DFT results

β-Ga2O3 in C2/m, P on O's site, charge +1, at a 3-fold site of O, Cs symmetry; PBEsol at r2SCAN's lattice; P–O bond length at the defect 1.748 angstrom